Within r²SCAN on r²SCAN+rVV10 geometries, the reaction Ga-O + H2O → Ga-OH + H-O of one molecule with one Ga-O bond in amorphous-phase Ga₂O₃ (single typical site: bond length 1.84 Å, Ga under attack with 5 O neighbors, departing O with 3 Ga neighbors and angles to the bond of 99° and 129°) (remark: barely checked against measurements; a learned potential made the glass; other bonds change too; probably about 0.2 eV too low, to judge by coupled cluster on molecules; the search is unsure in glasses with a metal; includes the molecule's move from another atom, where it may react more easily; the attacked bond doesn't fully break) is found to have an activation barrier (from the molecule's lowest state beside the bond) of 1.85 eV.
dissociative ionization of gaseous MoClI into MoI + Cl⁺ + 2 e⁻ by electron impact was studied in ωB97M-V//ωB97X-D3(BJ) (remark: not checked against measurements), where its thermochemical threshold energy at 0 K equals 16.82 eV.
Within LDA on r²SCAN+rVV10 geometries, a substrate-free Hf₀.₅Zr₀.₅O₂ film with a thickness of 6 cation layers, cut parallel to the (001) plane of the polar Pca21 crystal (polar axis c, Hf and Zr in alternate planes, 1×2 cell, with 2 × (OH⁻ added on the positive face and H⁺ added on the negative face), doped with 1 Sr for Hf and 1 O vacancy per 53 Å² cell, dopants in the outermost cation layer at the polarization's negative face) (remark: not checked against measurements; sensitive to the arrangement of H) is found to have a change on doping in the vacuum-level step (polarization's positive face minus polarization's negative face) of -0.74 eV.
MeCHO adsorbed on amorphous SiO2 with 4.1 OH per nm² (molecularly adsorbed at 0.69 per nm²) was studied in r²SCAN+rVV10 (remark: one small patch, and a learned potential made the glass; the surface is metastable, as it has a lower form; at best metastable, as a reacted form is lower in r2SCAN+rVV10), where its deformation energy of the surface equals 0.20 eV, its deformation energy of the adsorbate equals 0.02 eV, its interaction energy of the deformed adsorbate and surface equals -1.20 eV and its nonlocal dispersion term of the adsorption energy equals -0.22 eV.